First-principles data

La6Ni6Au6Sn11Sb (space group Cmm2) was studied in HSE06, where its density of states within about 0.4 eV of the Fermi level equals 0.319 states/eV per atom. Within HSE06, cobalt incorporated on the ruthenium sublattice (CoRu) in MgRu2B2 (space group P4/mbm) (1 in every 12 substituted) is found to have a density of states within about 0.4 eV of the Fermi level of 0.202 states/eV per atom. A neutral oxygen vacancy (Vac_O) (next to 1 Hf and 2 V) in V4HfTiO10 (space group Amm2) (48-site supercell) was studied in PBEsol (remark: doubtful: two programs disagree under PBEsol), where its density of states within about 0.4 eV of the Fermi level equals 0.621 states/eV per atom, its spin polarisation near the Fermi level equals 93.35 % and its net spin moment of the cell equals 24 μB. Within HSE06, a neutral O vacancy in Ca4PtBiO (space group I4mm) (35-atom cell) is found to have a density of states within about 0.4 eV of the Fermi level of 0.308 states/eV per atom.